{"formula": "FrAgS", "sg": "Cmcm", "case": "(010) surface, 13.7 Å film", "xc": "r2SCAN meta-GGA", "ionization potential [eV]": 3.64}
{"formula": "tetragonal Al5PtRh4", "sg": "P4/mmm, no. 123", "case": "neutral V_Al center (site 3 of 3), 40-site supercell, all Δμ = 0 relative to the elemental phases", "xc": "rev-vdW-DF2", "remark": "doubtful: it includes the strain energy of another functional's geometry", "E_f [eV]": 2.20}
{"formula": "monoclinic Bi2Te2Se", "sg": "P2_1/m, no. 11", "case": "(0 1 0) surface plane, d_slab = 4.3 Å", "xc": "DFT (PBEsol)", "electron affinity (EA) [eV]": 4.50}
{"formula": "Ag2HgBr4", "sg": "I-42m", "case": "(101) surface, 5.4 Å film", "xc": "HISS", "calculated bandgap [eV]": 3.86}
{"formula": "cubic Ni4CrZr", "sg": "F-43m, no. 216", "case": "neutral Ni_Zr center, 24-atom simulation cell", "xc": "DFT (PBEsol)", "remark": "not the ground state", "electronic density of states near the Fermi level (within about 0.4 eV) [states/eV per atom]": 1.267, "spin polarisation near the Fermi level [%]": 10.93, "total spin moment ms of the cell [μB]": 18.54, "highest spin moment of any atom [μB]": 3.042}
{"formula": "rhodium metal (Rh)", "case": "Mg_Rh center, on 1 of 27 sublattice sites", "xc": "PET-MAD-S 1.6 (machine-learned potential)", "ΔE_sub [eV]": -1.06}
{"formula": "Rb2Zn3S4", "sg": "Ibam", "case": "Se substituting for S, 1 in 16", "xc": "DFT-LDA", "calculated largest energy gap near the Fermi level [eV]": 2.249, "calculated energy gap between occupied and unoccupied states [eV]": 2.249}
{"formula": "rhombohedral NbTaTi2C3", "sg": "R3m, no. 160", "xc": "DFT (PBEsol)", "electronic density of states near the Fermi level (within about 0.2 eV) [states/eV per atom]": 0.538}